Task: estimate the r²SCAN result for Ba₂Mg₂As₂O (No. 139).
Answer: lowest q = 0 optical phonon frequency ν_opt (minus sign if imaginary) 69.36 cm⁻¹

Task: estimate the PET-OMAD-S (machine-learned potential) result for TaB (No. 63).
Answer: lowest q = 0 optical phonon frequency ν_opt (minus sign if imaginary) 161.9 cm⁻¹

Task: estimate the r²SCAN result for ordered Hf₂In₀.₅Ga₀.₅ (No. 12) (remark: doubtful: it relaxed to a cell whose proportions differ from the given one's by over 8%).
Answer: lowest q = 0 optical phonon frequency ν_opt (minus sign if imaginary) 33.87 cm⁻¹

Task: estimate the r²SCAN result for GeCu₂O₄ (No. 70) (-1% biaxial strain in the (110) plane).
Answer: lowest q = 0 optical phonon frequency ν_opt (minus sign if imaginary) 109.9 cm⁻¹